When LaClAt2 (R3m) is calculated with HSE06+D3, the theoretical density is 6.168 g/cm³, the average nearest-neighbour interatomic distance is 3.183 angstrom, the lattice constant a is 4.866 angstrom, the cell parameter along the c axis is 23.41 angstrom and the ⟨d⟩ from the Cl site to its 3 NNs is 2.810 angstrom.
When CaMoSe4 (#88) is calculated with PET-MAD-S 1.6 (machine-learned potential), the lowest zone-centre optic mode frequency (negative when imaginary) is 35.84 cm-1.